Computed values

- monoclinic MoO2(10-1)/cubic RbAu(110) stack: r2SCAN+rVV10 shortest distance across the interface 2.76 Å, interface dipole barrier 1.94 eV
- Pnma IrGe(101) on P63/mmc InSe(0001): r2SCAN+rVV10 shortest distance across the interface 2.56 Å, interface dipole barrier 0.50 eV
- hexagonal YSi2(10-10)/orthorhombic CaZrO3(010) stack: r2SCAN+rVV10 shortest distance across the interface 1.76 Å, interface dipole barrier 1.22 eV
- cubic NiSi2(110)/cubic Lu2O3(110) stack: r2SCAN+rVV10 shortest distance across the interface 1.72 Å, interface dipole barrier 2.20 eV
- hexagonal Ru(10-10)/orthorhombic BeSiN2(010) stack: r2SCAN+rVV10 shortest distance across the interface 2.03 Å, interface dipole barrier 0.02 eV
- cubic Au(110)/rhombohedral KErS2(10-14) stack: r2SCAN+rVV10 shortest distance across the interface 2.44 Å, interface dipole barrier 1.80 eV
- orthorhombic BaPd(111)/orthorhombic MgNb2O6(100) stack: r2SCAN+rVV10 shortest distance across the interface 2.53 Å, interface dipole barrier 0.08 eV
- hexagonal Ru(10-10)/cubic LaP(100) stack: r2SCAN+rVV10 shortest distance across the interface 2.28 Å, interface dipole barrier 1.35 eV